First-principles data

r2SCAN+rVV10 with HSE06 band edges run on ordered In0.2Al0.8Sb (Imm2) finished: p type limit above valence band = -0.56 eV, n type limit below conduction band = 0.07 eV